First-principles data

At the transition-state theory on rev-vdW-DF2//r2SCAN+rVV10 (no better than guessing on published processes) level, the initial uptake of dicarbonyl(cyclopentadienyl)(ethyl)ruthenium with no inhibitor on bare Cu(111) surface versus a methylated amorphous SiO₂ surface used to model SiOCH, with 2.8 Si-CH₃ and 1.4 OH per nm² (10 Pa precursor partial pressure) (remark: this method missed its lab check on sticking probabilities; first steps on ideal surfaces, not a film's selectivity; one patch of a glass that a learned potential made; the limits are for a further step that takes 1 s or no time; the slab may have a lower form; this approach missed its lab check on selectivity; uptake on Cu(111) may be too low) shows a lower limit of log10 of the uptake-rate ratio Cu(111)/SiOCH at 150 °C of 5.5, a lower limit of log10 of the uptake-rate ratio Cu(111)/SiOCH at 250 °C of 3.8 and a lower limit of log10 of the uptake-rate ratio Cu(111)/SiOCH at 350 °C of 1.8.